First-principles data

PBEsol predicts that Mn at the Y position in Y2C3N6 (space group C2/m) (doped with 12.5% manganese) has a net spin moment of the cell of 4 μB and a largest spin moment on one atom of 3.435 μB.